First-principles data

At the rev-vdW-DF2 level, the band of the torsion of OH bonded to Si (mixed with the bend of OH bonded to Hf; the lower in wavenumber of 2 such; one mode per cell) at the reacting site before the step O-Hf(C5H5)(OH)2* + H2O → O-Hf(OH)3* + CpH (earlier: HfCp(NMe2)3 binds at O-H and loses NMe2 as HNMe2, then H2O replaces the grafted group's NMe2 with OH, releasing HNMe2 (twice)) on α-cristobalite SiO2(101) surface with 4.9 single silanol groups per nm² (A_cell = 1.6 nm²) (remark: such values missed their lab check in r2SCAN+rVV10; less sure, as it couples to atoms that were held) shows a harmonic wavenumber of 746 1/cm.